Within r²SCAN with a full core hole, an O atom (neighbours Ga at 1.96 Å (which has 5 O), Zn at 1.97 Å (4 O), Zn at 2.04 Å (5 O), In at 2.32 Å (6 O)) in amorphous phase of In-Ga-Zn-O with 3:2:1 cation stoichiometry (no defects, quench #3, broadening = 1 eV, energy calibrated to expt. ZnO peak) (remark: such values missed their lab check; a learned potential made the glass) is found to have an onset of the O K-edge absorption (where the cross-section reaches 0.25 Mb) of 531.83 eV, a centroid of the O K-edge absorption (over 528 to 548 eV) of 538.74 eV, a peak energy of the O K-edge absorption (1st of 3 peaks) of 533.6 eV, a peak energy of the O K-edge absorption (2nd of 3 peaks) of 540.6 eV and a peak energy of the O K-edge absorption (3rd of 3 peaks) of 545.0 eV.
An O atom (neighbours Ga at 1.87 Å (which has 4 O), Zn at 1.97 Å (4 O), Zn at 2.00 Å (4 O), Zn at 2.17 Å (4 O)) in a-Ga-Zn-O (cation ratio Ga:Zn = 1:2) (no defects, quench #1, broadening = 1 eV, energy calibrated to expt. ZnO peak) was studied in r²SCAN with half a core hole (remark: such values missed their lab check; a learned potential made the glass), where its onset of the O K-edge absorption (where the cross-section reaches 0.25 Mb) equals 532.45 eV, its centroid of the O K-edge absorption (over 528 to 548 eV) equals 538.96 eV, its peak energy of the O K-edge absorption (1st of 3 peaks) equals 534.9 eV, its peak energy of the O K-edge absorption (2nd of 3 peaks) equals 538.4 eV and its peak energy of the O K-edge absorption (3rd of 3 peaks) equals 542.9 eV.
An O atom (neighbours Ga at 1.84 Å (which has 4 O), Ga at 1.91 Å (5 O), Zn at 2.02 Å (5 O)) in amorphous InGaZnO4 (cooled at 270 K/ps) (defect-free, quenched sample 5, 1 eV broadening, energy scale calibrated to ZnO's measured peak) was studied in r²SCAN with half a core hole (remark: such values missed their lab check; a learned potential made the glass), where its onset of the O K-edge absorption (where the cross-section reaches 0.25 Mb) equals 532.29 eV, its centroid of the O K-edge absorption (over 528 to 548 eV) equals 539.34 eV, its peak energy of the O K-edge absorption (1st of 3 peaks) equals 535.6 eV, its peak energy of the O K-edge absorption (2nd of 3 peaks) equals 539.5 eV and its peak energy of the O K-edge absorption (3rd of 3 peaks) equals 545.4 eV.
An O atom (neighbours Ga at 1.85 Å (which has 4 O), Ga at 1.85 Å (4 O), Zn at 2.21 Å (4 O), Zn at 2.36 Å (5 O)) in amorphous Ga-Zn oxide (Ga:Zn = 1:1) (defect-free, quenched sample 4, 1 eV broadening, energy scale calibrated to ZnO's measured peak) was studied in LAK with a full core hole on r²SCAN geometries (remark: such values missed their lab check; a learned potential made the glass), where its onset of the O K-edge absorption (where the cross-section reaches 0.25 Mb) equals 532.34 eV, its centroid of the O K-edge absorption (over 528 to 548 eV) equals 538.62 eV, its peak energy of the O K-edge absorption (1st of 6 peaks) equals 533.8 eV, its peak energy of the O K-edge absorption (2nd of 6 peaks) equals 535.2 eV, its peak energy of the O K-edge absorption (3rd of 6 peaks) equals 536.8 eV and its peak energy of the O K-edge absorption (4th of 6 peaks) equals 538.3 eV.
Within r²SCAN with a full core hole, an O atom (neighbours Zn at 1.98 Å (which has 5 O), In at 2.07 Å (6 O), In at 2.15 Å (7 O), In at 2.28 Å (6 O)) in amorphous phase of In-Ga-Zn-O with 2:1:1 cation stoichiometry (no defects, quench #8, broadening = 1 eV, energy calibrated to expt. ZnO peak) (remark: such values missed their lab check; a learned potential made the glass) is found to have an onset of the O K-edge absorption (where the cross-section reaches 0.25 Mb) of 532.02 eV, a centroid of the O K-edge absorption (over 528 to 548 eV) of 538.50 eV, a peak energy of the O K-edge absorption (1st of 2 peaks) of 533.9 eV and a peak energy of the O K-edge absorption (2nd of 2 peaks) of 538.4 eV.
An O atom (neighbours Ga at 1.84 Å (which has 5 O), Zn at 1.97 Å (4 O), In at 2.06 Å (5 O)) in amorphous phase of In-Ga-Zn-O with 2:3:1 cation stoichiometry (no defects, quench #8, broadening = 1 eV, energy calibrated to expt. ZnO peak) was studied in LAK with a full core hole on r²SCAN geometries (remark: such values missed their lab check; a learned potential made the glass), where its onset of the O K-edge absorption (where the cross-section reaches 0.25 Mb) equals 531.92 eV, its centroid of the O K-edge absorption (over 528 to 548 eV) equals 538.62 eV, its peak energy of the O K-edge absorption (1st of 3 peaks) equals 534.2 eV, its peak energy of the O K-edge absorption (2nd of 3 peaks) equals 542.2 eV and its peak energy of the O K-edge absorption (3rd of 3 peaks) equals 545.9 eV.
An O atom (neighbours Ga at 1.87 Å (which has 4 O), Zn at 1.96 Å (4 O), Zn at 2.03 Å (4 O), Zn at 2.04 Å (4 O)) in amorphous phase of In-Ga-Zn-O with 1:3:6 cation stoichiometry (no defects, quench #7, broadening = 1 eV, energy calibrated to expt. ZnO peak) was studied in r²SCAN with half a core hole (remark: such values missed their lab check; a learned potential made the glass), where its onset of the O K-edge absorption (where the cross-section reaches 0.25 Mb) equals 532.40 eV, its centroid of the O K-edge absorption (over 528 to 548 eV) equals 539.29 eV, its peak energy of the O K-edge absorption (1st of 3 peaks) equals 537.5 eV, its peak energy of the O K-edge absorption (2nd of 3 peaks) equals 543.8 eV and its peak energy of the O K-edge absorption (3rd of 3 peaks) equals 547.1 eV.
Within LAK with a full core hole on r²SCAN geometries, an O atom (neighbours Zn at 1.95 Å (which has 4 O), In at 2.06 Å (6 O), In at 2.08 Å (5 O)) in amorphous phase of In-Ga-Zn-O with 3:1:2 cation stoichiometry (no defects, quench #7, broadening = 1 eV, energy calibrated to expt. ZnO peak) (remark: such values missed their lab check; a learned potential made the glass) is found to have an onset of the O K-edge absorption (where the cross-section reaches 0.25 Mb) of 531.21 eV, a centroid of the O K-edge absorption (over 528 to 548 eV) of 538.47 eV, a peak energy of the O K-edge absorption (1st of 4 peaks) of 533.2 eV, a peak energy of the O K-edge absorption (2nd of 4 peaks) of 537.9 eV, a peak energy of the O K-edge absorption (3rd of 4 peaks) of 540.6 eV and a peak energy of the O K-edge absorption (4th of 4 peaks) of 544.0 eV.